Calculated properties

Q: What does B3LYP-D4/C-PCM give for the intermediate in the aqueous cleavage of the Si-Cl bond of SiH3-Cl by water (3 further explicit waters, in pure water, associative path; at this point: adduct)?
A: The Si-Cl distance (bond to the leaving group) is 2.343 Å, the Si-O distance (new bond) is 1.943 Å and the angle between the new bond and the bond to the leaving group is 177 degrees.